First-principles data

Q: What does transition-state theory on ωB97M-V//PBE0-D3(BJ) give for the gas-phase reaction SnH3(tBu) → SnH4 + Me2C=CH2 (remark: not checked against measurements)?
A: The log10 of the high-pressure rate constant in s⁻¹ (200 °C) is -24.5, the log10 of the high-pressure rate constant in s⁻¹ (300 °C) is -17.8 and the log10 of the high-pressure rate constant in s⁻¹ (400 °C) is -13.1.

Task: estimate the transition-state theory on r2SCAN-D4//PBE0-D3(BJ) result for the gas-phase reaction Bi(NEtMe)3 → BiH(NEtMe)2 + MeN=CHMe (remark: not checked against measurements).
Answer: log10 of the high-pressure rate constant in s⁻¹ (200 °C) -5.3, log10 of the high-pressure rate constant in s⁻¹ (300 °C) -2.0 and log10 of the high-pressure rate constant in s⁻¹ (400 °C) 0.3

Q: What does transition-state theory on ωB97M-V//PBE0-D3(BJ) give for the gas-phase reaction Lu(OEt)3 → LuH(OEt)2 + MeCHO (remark: not checked against measurements; the saddle lies below the separated products)?
A: The log10 of the high-pressure rate constant in s⁻¹ (200 °C) is -6.4, the log10 of the high-pressure rate constant in s⁻¹ (300 °C) is -2.0 and the log10 of the high-pressure rate constant in s⁻¹ (400 °C) is 1.1.

Task: estimate the transition-state theory on ωB97M(2)//PBE0-D3(BJ) result for the gas-phase reaction TiH(OtBu)3 → Ti(OtBu)2 + tBuOH (remark: not checked against measurements; the saddle lies below the separated products; the program warned about an electronic state; the products need a change of spin).
Answer: log10 of the high-pressure rate constant in s⁻¹ (200 °C) -12.5, log10 of the high-pressure rate constant in s⁻¹ (300 °C) -7.8 and log10 of the high-pressure rate constant in s⁻¹ (400 °C) -4.5

Task: estimate the transition-state theory on r2SCAN-D4//PBE0-D3(BJ) result for the gas-phase reaction Zn(OtBu)2 → Zn(OH)(OtBu) + Me2C=CH2 (remark: not checked against measurements).
Answer: log10 of the high-pressure rate constant in s⁻¹ (200 °C) -10.9, log10 of the high-pressure rate constant in s⁻¹ (300 °C) -6.5 and log10 of the high-pressure rate constant in s⁻¹ (400 °C) -3.4

Task: estimate the transition-state theory on ωB97M(2)//PBE0-D3(BJ) result for the gas-phase reaction AsH2(OtBu) → AsH2(OH) + Me2C=CH2 (remark: not checked against measurements).
Answer: log10 of the high-pressure rate constant in s⁻¹ (200 °C) -12.0, log10 of the high-pressure rate constant in s⁻¹ (300 °C) -7.4 and log10 of the high-pressure rate constant in s⁻¹ (400 °C) -4.2

Q: What does transition-state theory on r2SCAN-D4//PBE0-D3(BJ) give for the gas-phase reaction Sn(nPr)4 → SnH(nPr)3 + propene (remark: not checked against measurements)?
A: The log10 of the high-pressure rate constant in s⁻¹ (200 °C) is -17.2, the log10 of the high-pressure rate constant in s⁻¹ (300 °C) is -11.7 and the log10 of the high-pressure rate constant in s⁻¹ (400 °C) is -7.8.

Task: estimate the transition-state theory on ωB97M(2)//PBE0-D3(BJ) result for the gas-phase reaction BH2(NH2) → BH + NH3 (remark: not checked against measurements; the saddle lies below the separated products; the program warned about an electronic state).
Answer: log10 of the high-pressure rate constant in s⁻¹ (200 °C) -37.6, log10 of the high-pressure rate constant in s⁻¹ (300 °C) -28.4 and log10 of the high-pressure rate constant in s⁻¹ (400 °C) -22.1

Task: estimate the transition-state theory on ωB97M(2)//PBE0-D3(BJ) result for the gas-phase reaction Sc(NiPr2)3 → ScH(NiPr2)2 + iPrN=CMe2 (remark: not checked against measurements; the saddle lies below the separated products).
Answer: log10 of the high-pressure rate constant in s⁻¹ (200 °C) 2.2, log10 of the high-pressure rate constant in s⁻¹ (300 °C) 4.9 and log10 of the high-pressure rate constant in s⁻¹ (400 °C) 6.2

Task: estimate the transition-state theory on PBE0-D3(BJ) result for the gas-phase reaction RhHF2 → RhF + HF (remark: not checked against measurements; the saddle lies below the separated products; spin-orbit coupling is treated only roughly).
Answer: log10 of the high-pressure rate constant in s⁻¹ (200 °C) 4.6, log10 of the high-pressure rate constant in s⁻¹ (300 °C) 6.2 and log10 of the high-pressure rate constant in s⁻¹ (400 °C) 7.2

Task: estimate the transition-state theory on r2SCAN-D4//PBE0-D3(BJ) result for the gas-phase reaction Ta(iPr)F4 → TaHF4 + propene (remark: not checked against measurements; the saddle lies below the separated products).
Answer: log10 of the high-pressure rate constant in s⁻¹ (200 °C) -2.6, log10 of the high-pressure rate constant in s⁻¹ (300 °C) 0.0 and log10 of the high-pressure rate constant in s⁻¹ (400 °C) 1.9

Q: What does transition-state theory on ωB97M-V give for the gas-phase reaction Zr(OiPr)4 → ZrH(OiPr)3 + Me2CO (remark: not checked against measurements; the saddle lies below the separated products)?
A: The log10 of the high-pressure rate constant in s⁻¹ (200 °C) is -7.9, the log10 of the high-pressure rate constant in s⁻¹ (300 °C) is -4.4 and the log10 of the high-pressure rate constant in s⁻¹ (400 °C) is -1.8.